Simulation summary

Q: What does HSE06+D3(BJ) give for Al₂P₂Se₅S (Cm) (remark: doubtful)?
A: The hole effective mass (harmonic mean over directions) is 0.507 m_e.

Q: What does GGA-PBEsol give for BeGePAs (I2₁2₁2₁)?
A: The hole effective mass (harmonic mean over directions) is 0.215 m_e, the VRH shear modulus G is 59.04 GPa, the polycrystalline Young's modulus (Hill) is 142.9 GPa, the Poisson's ratio (Voigt–Reuss–Hill average) is 0.210 and the polycrystalline longitudinal sound velocity is 6.165 km s⁻¹.

Q: What does vdW-DF3-opt1 give for CdNa₂GeSeS₃ (Cm)?
A: The hole effective mass (harmonic mean over directions) is 0.908 m_e and the alloy formation enthalpy from the I4̄2m parent compounds Na₂CdGeSe₄ and Na₂CdGeS₄ is 3.838 meV per atom.

Task: estimate the BEEF-vdW result for AuAg₂Cs₃Cl₆ (C2/m) (remark: doubtful).
Answer: hole effective mass (harmonic mean over directions) 4.393 m_e

Task: estimate the GGA-PBEsol result for Ba3SiO5 (P-43m) (remark: doubtful).
Answer: hole effective mass (harmonic mean over directions) 0.974 m_e

Q: What does optB88-vdW give for SnPdSe₃ (C2/m)?
A: The hole effective mass (harmonic mean over directions) is 1.258 m_e.

Q: What does optB88-vdW give for Sr₄GeTe₅ (I4/mmm)?
A: The hole effective mass (harmonic mean over directions) is 0.405 m_e.

Q: What does mBEEF give for Zn₂CdSSe₂ (I4̄m2)?
A: The hole effective mass (harmonic mean over directions) is 0.348 m_e.

Q: What does r²SCAN give for InYOSe₂ (P4/nmm) (remark: doubtful)?
A: The hole effective mass (harmonic mean over directions) is 0.566 m_e.

Task: estimate the GGA-PBEsol result for K₂Rb₂SeS (Pmn2₁).
Answer: hole effective mass (harmonic mean over directions) 1.518 m_e, VRH shear modulus G 9.41 GPa, polycrystalline Young's modulus (Hill) 24.20 GPa, highest zone-center phonon frequency of the computed cell 184.7 cm^-1, alloy formation enthalpy from the Pnma parent compounds RbKS and RbKSe 3.001 meV per atom and Poisson's ratio (Voigt–Reuss–Hill average) 0.285

Q: What does r²SCAN give for Y₂K₂SeS₃ (Cm)?
A: The hole effective mass (harmonic mean over directions) is 0.594 m_e, the highest zone-center phonon frequency of the computed cell is 267.9 cm^-1 and the alloy formation enthalpy from the P3̄m1 parent compounds KYS₂ and KYSe₂ is 4.537 meV per atom.

Q: What does GGA-PBEsol give for Mg4SbPN6 (Cm)?
A: The hole effective mass (harmonic mean over directions) is 1.388 m_e, the VRH shear modulus G is 67.98 GPa, the polycrystalline Young's modulus (Hill) is 174.6 GPa, the Poisson's ratio (Voigt–Reuss–Hill average) is 0.284 and the polycrystalline longitudinal sound velocity is 7.715 km s⁻¹.

Task: estimate the r²SCAN result for Cd2Mg2S3Se (Amm2).
Answer: hole effective mass (harmonic mean over directions) 0.524 m_e

Task: estimate the r²SCAN result for ZnCd₄Mg₂S₇ (R3m).
Answer: hole effective mass (harmonic mean over directions) 0.574 m_e

Task: estimate the GGA-PBEsol result for ilmenite-type PbCaO₃ (remark: doubtful).
Answer: hole effective mass (harmonic mean over directions) 2.482 m_e

Task: estimate the r2SCAN+rVV10 result for Zn₃PbSe₃Te (P3m1).
Answer: hole effective mass (harmonic mean over directions) 0.363 m_e

Q: What does r2SCAN+rVV10+SOC give for InYAgNaI₆ (R3)?
A: The hole effective mass (harmonic mean over directions) is 1.422 m_e and the alloy formation enthalpy from the R3 parent compounds Na₂YInI₆ and Ag₂YInI₆ is 2.970 meV per atom.

Task: estimate the vdW-DF-cx result for HgSn₃Pb₂S₆ (Cm) (remark: doubtful).
Answer: hole effective mass (harmonic mean over directions) 0.578 m_e

Task: estimate the r²SCAN result for In₄P₃Sb (Pmm2) (remark: doubtful: the gap is so narrow that the bands may be inverted).
Answer: hole effective mass (harmonic mean over directions) 0.091 m_e

Task: estimate the r²SCAN result for Cu₂BaTe₂ (I4/mmm).
Answer: hole effective mass (harmonic mean over directions) 0.314 m_e

Q: What does DFT-LDA give for Al₈PAs₅Sb₂ (R3m)?
A: The hole effective mass (harmonic mean over directions) is 0.299 m_e.

Task: estimate the MS-PBEl result for Ag2LuGaSe2Te2 (C2).
Answer: hole effective mass (harmonic mean over directions) 0.679 m_e

Q: What does r²SCAN give for CsK3H4O4 (P1) (remark: doubtful)?
A: The hole effective mass (harmonic mean over directions) is 2.896 m_e.

Task: estimate the r²SCAN result for Al₄InN₂P₃ (R3m) (remark: doubtful: the gap is so narrow that the bands may be inverted).
Answer: hole effective mass (harmonic mean over directions) 0.312 m_e